First-principles data

Crystal & Space group & Method & Interband imaginary permittivity ε″ at 3 eV & Interband imaginary permittivity ε″ at 5 eV \\
\hline
Ni2Au2Zn3 & C2/m & r2SCAN & 13 & 6.9 \\